First-principles data

Sc2Ag2Al (Cmmm), (110) surface, 8.4 Å film | vdW-DF3-opt1 (remark: doubtful: it includes the strain energy of another functional's geometry) | surface formation energy 1.63 J m-2
HfZr4TiN6 (Pm), O substituting for N (next to 2 Ti and 4 Zr), 1 in 12 | vdW-DF2 | DOS within ~0.4 eV of E<sub>F</sub> 0.368 states/eV per atom
(1 0 0)-oriented B<sub>2</sub>NP surface (Pmn2<sub>1</sub>), film 10.0 angstroms in thickness | HISS | calculated min. direct gap 3.029 eV
rubidium hexafluorobismuthate (RbBiF<sub>6</sub>) (R-3), neutral Vac<sub>F</sub> defect, pure-element reservoirs, 24-atom supercell | r²SCAN | ΔE<sub>f</sub> 2.61 eV
calcium difluoride (CaF<sub>2</sub>) (P-62m) | r²SCAN | a-axis length 6.008 Å | c-axis length 3.490 Å
B20 RuGe (P2<sub>1</sub>3), Se<sub>Ru</sub> defect, on 1 of 16 sublattice sites | BLYP | net spin magnetic moment per cell 0.001 μB | largest local magnetic moment (spin contribution) 0.002 μB
Mg6SSe5 (C2/m), (010) surface, 17.2 Å film | r²SCAN | IP 5.16 eV
ZnPo (F-43m), (110) surface, 15.5 Å film | HISS | IP 5.34 eV
In4SbTe3 (I4/mmm), (100) surface, 15.3 Å film | LDA (remark: doubtful: it includes the strain energy of another functional's geometry) | surface formation energy 0.41 J m-2
(11-20)-oriented Cd<sub>2</sub>PbSTe<sub>2</sub> surface (P3m1), film 11.7 angstroms in thickness | GGA-PBEsol | IP 5.02 eV
CrCsTe<sub>2</sub> (R-3m), neutral Te<sub>Cr</sub> defect, supercell of 28 atoms | HSE | calculated widest DOS gap near the Fermi level E<sub>F</sub> 0.854 eV | calculated electronic gap between occupied and empty levels 0.024 eV | net spin magnetic moment per cell 19 μB | largest local magnetic moment (spin contribution) 3.539 μB
Ga<sub>5</sub>As<sub>3</sub>Sb<sub>2</sub> (I-4m2), neutral Ga<sub>As</sub> defect (site 1 of 2), pure-element reservoirs, 30-atom supercell | optB86b-vdW (remark: doubtful: it includes the strain energy of another functional's geometry) | ΔE<sub>f</sub> 1.57 eV